{"compound": "AlSc", "space_group": "Pm3̄m", "system": "H hopping between interstitial positions, over-barrier hopping only", "method": "RPBE + harmonic transition-state theory on rescaled r2SCAN geometries and vibrations", "remark": "not checked against measurements", "log10 of the diffusivity in m²/s (100 °C)": -9.5, "log10 of the diffusivity in m²/s (400 °C)": -8.0, "log10 of the diffusivity in m²/s (800 °C)": -7.3, "activation energy of diffusion (Arrhenius slope at 400 °C) [eV]": 0.25, "log10 of the diffusion prefactor D0 in m²/s (400 °C)": -6.1}
{"compound": "Ru(0001)-(2×2) with 0.25 ML of O in hcp sites", "system": "C atom (in C2H5; bonded to 2 H and C, and to 2 Ru of the surface) of the adsorbed product of the step ZnEt2 → ZnEt* + Et*, adsorbate coverage of 0.99 per nm²", "method": "r2SCAN on r2SCAN+rVV10 geometries", "remark": "the product may have lower forms", "Bader charge of C (ground state) [e]": -0.22, "Bader charge of C (with the core hole, counting its charge) [e]": -1.11, "adsorbate's gain of Bader electrons with the core hole (which overstates the charge transfer)": 0.73}
{"compound": "the gas-phase dissociation NiBr(NH2) → Ni(NH2) + Br", "method": "CCSD(T)//ωB97X-D3(BJ)", "remark": "not checked against measurements; spin-contaminated", "bond dissociation energy at 0 K [eV]": 3.62}
{"compound": "Cu segregant at the Ti-terminated Ru(0001)/TiN(111) coincidence interface", "system": "solute coverage 1 atom per 1.01 nm², 16:13 coincidence cell, 13.9° rotation, TiN strained 0.3% and 0.3%", "method": "r2SCAN", "remark": "this method missed its lab check; an idealized interface, with no sites tried inside the TiN; the conductor would break within itself first", "Rice-Wang change in the work of separation per solute atom (negative if embrittling) (solute on the TiN fracture surface) [eV]": -0.10, "change in the work of separation per area (solute on the TiN fracture surface) [J/m²]": -0.02}
{"compound": "gas-phase reaction RuCpEt(CO)2 + SiH4 → RuCpH(CO)2 + SiH3Et", "method": "transition-state theory on r2SCAN-D4//ωB97M-V", "remark": "not checked against measurements; the program warned about an electronic state; oxidative addition wasn't searched", "log10 of the rate per molecule in s⁻¹ under 100 Pa of the co-reactant (200 °C)": -30.1, "log10 of the rate per molecule in s⁻¹ under 100 Pa of the co-reactant (300 °C)": -24.4, "log10 of the rate per molecule in s⁻¹ under 100 Pa of the co-reactant (400 °C)": -20.4}
{"compound": "isolated neutral B–As atom pair", "system": "pair energy minus the sum of the isolated-atom energies, lowest state found", "method": "scalar-relativistic r2SCAN", "remark": "not checked against measurements", "interaction energy (0.8 Å apart) [eV]": 73.52, "interaction energy (0.9 Å apart) [eV]": 46.55, "interaction energy (1 Å apart) [eV]": 29.12, "interaction energy (1.1 Å apart) [eV]": 17.37, "interaction energy (1.2 Å apart) [eV]": 9.434, "interaction energy (1.3 Å apart) [eV]": 4.218}
{"compound": "monoclinic HfO2", "space_group": "P21/c", "system": "F on O's site next to interstitial H, on the O site with 3 Hf neighbours at a mean 2.08 Å, net spin 0 μB at charge 0 and 1 μB at charge -1", "method": "DD-r2SCAN", "remark": "one charge is never the lowest (negative U); the host also self-traps holes; such values missed their lab check", "emission width at 0 K (hole capture at charge -1) [eV]": 0.55}
{"compound": "wet-chemical oxidation of the Si-Ge bond in native-oxide-capped SiGe (Si(OSiH₃)₂(GeH₃)-GeH₃ cluster) by aqueous PAA (peracetic acid)", "system": "multistep oxidation in 1 M etchant with 3 extra explicit solvent waters", "method": "PBE0-D3(BJ)/SMD//B3LYP-D4", "remark": "this method missed its lab check; in ωB97M-V/SMD it lies below a neighboring minimum, so is no barrier from that side", "Gibbs energy of the first transition state relative to the separated reactants (Si-O forms and H transfer, 25 °C) [kJ/mol]": 63.7}
{"compound": "the reaction CH2OH* → CH2* + OH* on Si-terminated hexagonal MoSi2(10-11)", "method": "harmonic transition-state theory on optB88-vdW//rev-vdW-DF2", "remark": "the same calculation in rev-vdW-DF2 missed its lab check on barriers", "log10 of the backward rate constant in s⁻¹ (300 °C, per site at unit coverages)": -6.9}
{"compound": "gas-phase reaction Al(CH3CH(CH3)O)(CH3)2 + Si(OH)(OSiH3)3 → Al(CH3CH(CH3)O)(CH3)(OH) + Si(CH3)(OSiH3)3", "system": "second reactant: a molecular model of a lone silanol; surface modeled: silica", "method": "ωB97M-V//ωB97X-D3(BJ)", "remark": "not checked against measurements", "activation enthalpy at 298 K (from separated reactants, singlet path) [kJ/mol]": 16.6}
{"compound": "CH3NH2 adsorbed on Mo/N-terminated β-Mo2N(001)", "method": "detailed balance with unit sticking on rev-vdW-DF2", "remark": "this method missed its lab check on binding energies", "log10 of the desorption rate constant in s⁻¹ (200 °C)": 2.0, "log10 of the desorption rate constant in s⁻¹ (300 °C)": 4.5, "log10 of the desorption rate constant in s⁻¹ (400 °C)": 6.3}
{"compound": "isolated neutral Tc–Te atom pair", "system": "lowest state found, positive when the dipole vector (− to +) points toward Te", "method": "scalar-relativistic r2SCAN", "dipole moment (1.4 Å apart) [D]": 1.18, "dipole moment (1.5 Å apart) [D]": 0.13, "dipole moment (1.6 Å apart) [D]": -0.24, "dipole moment (1.8 Å apart) [D]": -1.84, "dipole moment (2 Å apart) [D]": -2.59, "dipole moment (2.2 Å apart) [D]": -3.33}